Compound, Space group, Case, Functional, Result
BeZnTe2(010), Pna21, 8.2 Å thick layer, HSE12, conduction band minimum below the vacuum level 2.77 eV
Cu2Ni3Pd2, Cm, -, MACE-MPA-0 (machine-learned potential), average volume per atom 12.6 Å³ per atom